First-principles data

| compound | space group | case | method | remark | result |
|---|---|---|---|---|---|
| Zr2Mo2C3 | R3m | neutral Mo vacancy (3-fold site), 28-atom cell, from the pure elements | DFT-HSE06 | doubtful: it includes the strain energy of another functional's geometry | defect formation enthalpy ΔH_f 2.64 eV |
| Ru₃Co₅Si₈ | R3, no. 146 | point defect Ga_Co (next to 7 Si), 1/10 substitution | DFT-PBEsol | - | substitution energy 1.89 eV |